First-principles data

monoclinic HfO2(001) hydroxylated to 7.6 bridged OH groups/nm², Cl atom (in Cl4Ta; bonded to Ta; accepting an H bond from O) of the adsorbed product of the step O-H* + TaCl5 → O-TaCl4* + HCl, adsorption density 0.95 nm⁻² | HSE06 ΔSCF on r2SCAN+rVV10 geometries (remark: not checked against measurements; the product may have lower forms) | core-level Cl 2p3/2 binding-energy shift (relative to Cl bonded to Ta in gaseous TaCl5, a mean over 5 such atoms): -2.73 eV